Within DFT (PBE), silicon carbide (SiC) (P6_3/mmc) (remark: doubtful) is found to have a ΔE (vs. Imm2 phase) of 184.0 meV/atom.